First-principles data

Calculations on Fe2Ni5 [No. 166] with EAM (force field) (remark: without LO-TO splitting) yield a maximum zone-center phonon frequency (no LO-TO splitting) of 306 cm-1. With AM05, we obtain for the (010) surface plane of FeBi2HfO6 [No. 14] (12.0 Å film) a work function Φ of 3.84 eV. With DFT-PBEsol, we obtain for palladium disulfide [No. 58] an electronic density of states near the Fermi level (within about 0.4 eV) of 0.549 states/eV per atom. Calculations on a neutral interstitial fluorine atom in BaTi2AlO6 [No. 8] (30-atom cell) with PBEsol+DMFT yield a largest screened d-shell local moment in the paramagnetic phase of 0.973 Bohr magnetons and a max. instantaneous d moment of 1.388 Bohr magnetons.